DFT results

1. C4 Hf3 Sc1 (space group Pm-3m, no. 221), dilute Ag solute: r2SCAN heat of solution of Ag on C's site 3.11 eV, heat of solution of Ag on C's site at saturation 3.11 eV, change of volume by one atom of Ag on C's site 16.6 Å³